Computed values

compound & symmetry & case & theory & remark & result \\
\hline
TiFeSn & P63/mmc & - & DFT (r2SCAN) & - & mean density of states in a window of roughly ±0.2 eV centred on EF 0.805 states/eV per atom \\
FePt3Ni12 & P4/mmm & at 2 GPa & DFT (r2SCAN) & - & relative change in volume ΔV/V0 -0.878 % \\
BaScP2O8 & P-3m1 & - & hybrid DFT (HSE06) & - & mean density of states in a window of roughly ±0.4 eV centred on EF 0.562 states/eV per atom \\
SrGaTaSe5 & C2/c & - & DFT (r2SCAN) & - & density ρ 5.665 g/cc; mean nearest-neighbour distance 2.511 Å; cell parameter a 8.640 Å; b 11.40 Å; c-axis length 9.494 Å; β (conventional cell) 113.2 ° \\
Co2Cu4Al5In3 & C2 & - & DFT (PBEsol) & - & mean atomic volume 15 Å³ per atom \\
ordered Ge0.75Si0.25 & C2/m & uniaxial strain ε = +0.5% along [100] & DFT (r2SCAN) & - & cell parameter a 26.12 Å; b 3.967 Å; c-axis length 6.860 Å; density ρ 4.614 g/cc; mean nearest-neighbour distance 2.412 Å; shortest Si–neighbor distance in the first coordination shell 2.368 Å \\
GdRhGa & P-62m & - & LDA+U+SOC & - & magnetization M 2.4 μB per atom \\
CoNiPt2 & Pmmm & ordering with Pmmm symmetry, 50% of pairs unlike & DFT (r2SCAN) & - & mean density of states in a window of roughly ±0.4 eV centred on EF 0.947 states/eV per atom; spin polarization ratio near the Fermi energy -59.11 %; largest atomic spin magnetic moment 2.160 μB \\
Zr2IrRu3 & R-3m & -0.75% biaxial strain in the (0001) plane & DFT (PBEsol) & doubtful: the average over energy may be far from the value at the Fermi level itself, and can even change the other way & mean density of states in a window of roughly ±0.2 eV centred on EF 1.088 states/eV per atom \\
BiSbTe2O7 & C2/c & - & DFT (PBEsol) & - & directionally averaged hole effective mass (harmonic mean) 1.410 mₑ; energy relative to the ordered C2 structure 5.134 meV per atom \\
MgAl2O4 spinel & Fd-3m & (110) biaxial strain, ε = -0.5% & rigid-ion Morse (force field) & - & E_strained − E_unstrained 0.541 meV per atom; mean in-plane stress (negative in compression) -1.853 GPa \\
PtCo2CuAl4 & R-3m & - & DFT (PBEsol) & - & formation energy from the elements -0.6 eV/atom \\